Ag at the Zn position in B4 ZnO (charge state -1, free-carrier scattering neglected, directionally averaged) was studied in r²SCAN + T-matrix and Boltzmann transport (remark: this method missed its lab check on dopants that give free carriers; the defect's scattering is probably a little low; rough, as an atom is too loosely held to be harmonic), where its lattice thermal conductivity at 300 K for a defect concentration of 1 × 10¹⁷ cm⁻³ equals 48.0 W/(m·K), its kL (300 K, defect conc. 1e18 cm⁻³) equals 47.3 W/(m·K), its phonon thermal conductivity at 300 K and a defect density of 1 × 10¹⁹ cm⁻³ equals 42.5 W/(m·K), its κL at 300 K with 1 × 10²⁰ defects/cm³ equals 26.8 W/(m·K) and its kL (300 K, defect conc. 1e21 cm⁻³) equals 9.70 W/(m·K).